{"formula": "Pb2TiSnO6", "sg": "P4/mmm", "xc": "DFT-LDA", "single-crystal elastic constant C13 [GPa]": 120.8, "single-crystal elastic constant C33 [GPa]": 320.7, "single-crystal elastic constant C44 [GPa]": 91.44}
{"formula": "CdZnSn2O6", "sg": "R3", "xc": "GGA-PBEsol", "single-crystal elastic constant C13 [GPa]": 92.10, "single-crystal elastic constant C33 [GPa]": 179.5, "single-crystal elastic constant C44 [GPa]": 27.53, "νH": 0.362, "polycrystalline longitudinal elastic wave velocity vl [km/s]": 5.470, "shear sound speed (polycrystalline) [km/s]": 2.541}
{"formula": "Zr4S7Se", "sg": "R3m", "xc": "GGA-PBE", "single-crystal elastic constant C13 [GPa]": 17.69, "single-crystal elastic constant C33 [GPa]": 84.69, "single-crystal elastic constant C44 [GPa]": 24.14, "νH": 0.225, "polycrystalline longitudinal elastic wave velocity vl [km/s]": 4.406, "shear sound speed (polycrystalline) [km/s]": 2.623}
{"formula": "GaY2N3", "sg": "P3m1", "xc": "GGA-PBE", "single-crystal elastic constant C13 [GPa]": 97.83, "single-crystal elastic constant C33 [GPa]": 130.3, "single-crystal elastic constant C44 [GPa]": 45.44}
{"formula": "YAlN2", "sg": "P4/mmm", "xc": "GGA-PBEsol", "single-crystal elastic constant C13 [GPa]": 101.1, "single-crystal elastic constant C33 [GPa]": 365.0, "single-crystal elastic constant C44 [GPa]": 147.6, "νH": 0.199, "polycrystalline longitudinal elastic wave velocity vl [km/s]": 8.623, "shear sound speed (polycrystalline) [km/s]": 5.284}
{"formula": "HgMg3S3Se", "sg": "P3m1", "xc": "GGA-PBE", "single-crystal elastic constant C13 [GPa]": 34.95, "single-crystal elastic constant C33 [GPa]": 83.19, "single-crystal elastic constant C44 [GPa]": 15.14, "νH": 0.348, "polycrystalline longitudinal elastic wave velocity vl [km/s]": 4.449, "shear sound speed (polycrystalline) [km/s]": 2.146}
{"formula": "cadmium(II) telluride (CdTe)", "sg": "P63/mmc", "xc": "GGA-PBEsol", "single-crystal elastic constant C13 [GPa]": 43.57, "single-crystal elastic constant C33 [GPa]": 91.64, "single-crystal elastic constant C44 [GPa]": 9.11}
{"formula": "Sc2GaN3", "sg": "I4/mmm", "xc": "WC", "single-crystal elastic constant C13 [GPa]": 131.9, "single-crystal elastic constant C33 [GPa]": 361.1, "single-crystal elastic constant C44 [GPa]": 154.6, "νH": 0.215, "polycrystalline longitudinal elastic wave velocity vl [km/s]": 8.784, "shear sound speed (polycrystalline) [km/s]": 5.290}
{"formula": "W2Mo2Se7Te", "sg": "P3m1", "xc": "GFN1-xTB (tight binding)", "single-crystal elastic constant C13 [GPa]": 13.76, "single-crystal elastic constant C33 [GPa]": 90.63, "single-crystal elastic constant C44 [GPa]": 15.89, "νH": 0.221}
{"formula": "zinc silicon nitride (ZnSiN2)", "sg": "R-3m", "xc": "DFT-LDA", "single-crystal elastic constant C13 [GPa]": 107.7, "single-crystal elastic constant C33 [GPa]": 531.2, "single-crystal elastic constant C44 [GPa]": 65.52, "νH": 0.288, "polycrystalline longitudinal elastic wave velocity vl [km/s]": 8.519, "shear sound speed (polycrystalline) [km/s]": 4.652}
{"formula": "In4Se3S", "sg": "P3m1", "xc": "PBE+D3(BJ)", "single-crystal elastic constant C13 [GPa]": 12.55, "single-crystal elastic constant C33 [GPa]": 36.98, "single-crystal elastic constant C44 [GPa]": 8.78}
{"formula": "molybdenum monoarsenide (MoAs)", "sg": "I41md", "xc": "GGA-PBEsol", "single-crystal elastic constant C13 [GPa]": 152.1, "single-crystal elastic constant C33 [GPa]": 260.0, "single-crystal elastic constant C44 [GPa]": 83.41}